Simulation summary

Calculations on LuB2C2 (P4/mbm) with PET-MAD-S 1.6 (machine-learned potential) yield a Hill shear modulus of 100.5 GPa, a VRH Young's modulus of 251.1 GPa, an elastic stiffness coefficient c$_{11}$ of 433.2 GPa, an elastic stiffness coefficient c$_{12}$ of 200.8 GPa, an elastic stiffness coefficient c$_{13}$ of 44.55 GPa and an elastic stiffness coefficient c$_{33}$ of 213.1 GPa.
With SevenNet-0 (machine-learned potential), we obtain for Fe$_{2}$SeO$_{6}$ (P4$_{2}$/mnm) (remark: not the ground state) a Hill shear modulus of 87.40 GPa, a VRH Young's modulus of 222.6 GPa, an elastic stiffness coefficient c$_{11}$ of 216.2 GPa, an elastic stiffness coefficient c$_{12}$ of 120.9 GPa, an elastic stiffness coefficient c$_{13}$ of 118.2 GPa and an elastic stiffness coefficient c$_{33}$ of 360.5 GPa.
With MEAM (force field), we obtain for Fe$_{2}$CoNi (I4/mmm) (remark: doubtful: it relaxed to a cell whose proportions differ from the given one's by over 8%) a Hill shear modulus of 53.93 GPa, a VRH Young's modulus of 148.4 GPa, an elastic stiffness coefficient c$_{11}$ of 214.8 GPa, an elastic stiffness coefficient c$_{12}$ of 193.4 GPa, an elastic stiffness coefficient c$_{13}$ of 180.2 GPa and an elastic stiffness coefficient c$_{33}$ of 254.4 GPa.
Calculations on ordered PtGe$_{0.5}$Si$_{0.5}$ (P2$_{1}$/m) with SevenNet-l3i5 (machine-learned potential) yield a Hill shear modulus of 28.46 GPa and a VRH Young's modulus of 80.04 GPa.
With GFN1-xTB (tight binding), we obtain for ordered In$_{0.5}$Ga$_{0.5}$N (P3m1) a Hill shear modulus of 37.61 GPa, a VRH Young's modulus of 98.51 GPa, an elastic stiffness coefficient c$_{11}$ of 136.9 GPa, an elastic stiffness coefficient c$_{12}$ of 59.81 GPa, an elastic stiffness coefficient c$_{13}$ of 54.66 GPa and an elastic stiffness coefficient c$_{33}$ of 165.6 GPa.
Calculations on Hf$_{2}$Ti$_{4}$SiGeO$_{16}$ (I222) with MACE-MPA-0 (machine-learned potential) yield a Hill shear modulus of 58.06 GPa, a VRH Young's modulus of 156.9 GPa, a highest Γ-point phonon frequency of the simulation cell of 802.3 cm-1, a mixing energy relative to HfTi$_{2}$GeO$_{8}$ and HfTi$_{2}$SiO$_{8}$ in the C222 structure of -0.543 meV/atom, a Poisson's ratio (Voigt–Reuss–Hill average) of 0.351 and a longitudinal sound velocity v$_{l}$ (polycrystalline) of 6.919 km s⁻¹.
Calculations on TiHfZrNbO8 (Pmmm) with MACE-MPA-0 (machine-learned potential) yield a Hill shear modulus of 84.87 GPa, a VRH Young's modulus of 223.7 GPa, a highest Γ-point phonon frequency of the simulation cell of 753.3 cm-1, a Poisson's ratio (Voigt–Reuss–Hill average) of 0.318, a longitudinal sound velocity v$_{l}$ (polycrystalline) of 7.245 km s⁻¹ and a transverse wave speed c$_{T}$ in a polycrystalline solid of 3.743 km s⁻¹.
Calculations on MnFe$_{2}$ (P$\bar{3}$m1) with MACE-MPA-0 (machine-learned potential) yield a Hill shear modulus of 83.42 GPa, a VRH Young's modulus of 201.5 GPa, an elastic stiffness coefficient c$_{11}$ of 263.5 GPa, an elastic stiffness coefficient c$_{12}$ of 48.61 GPa, an elastic stiffness coefficient c$_{13}$ of 25.53 GPa and an elastic stiffness coefficient c$_{33}$ of 308.3 GPa.
With SevenNet-0 (machine-learned potential), we obtain for NiAuSn$_{8}$ (C222) a Hill shear modulus of 9.39 GPa and a VRH Young's modulus of 26.58 GPa.
With PBE, we obtain for In4AsSb2P (Pm) a Hill shear modulus of 20.94 GPa, a VRH Young's modulus of 54.04 GPa, a highest Γ-point phonon frequency of the simulation cell of 273.8 cm-1, a mixing energy relative to In$_{4}$AsSb$_{3}$ and In$_{4}$AsP$_{3}$ in the Amm2 structure of 28.94 meV/atom, a Poisson's ratio (Voigt–Reuss–Hill average) of 0.290 and an empirical Vickers hardness estimate of 3.162 GPa.
Calculations on ordered Zr$_{0.5}$Ti$_{0.5}$W$_{6}$ (Cmmm) with MACE-MPA-0 (machine-learned potential) yield a Hill shear modulus of 114.3 GPa, a VRH Young's modulus of 303.4 GPa, a highest Γ-point phonon frequency of the simulation cell of 244.1 cm-1, a mixing energy relative to TiW$_{6}$ and ZrW$_{6}$ in the Fmmm structure of -2.210 meV/atom, a Poisson's ratio (Voigt–Reuss–Hill average) of 0.327 and a longitudinal sound velocity v$_{l}$ (polycrystalline) of 5.120 km s⁻¹.
Calculations on MgZn$_{5}$O$_{6}$ (Cm) with AM05 yield a Hill shear modulus of 31.81 GPa and a VRH Young's modulus of 88.84 GPa.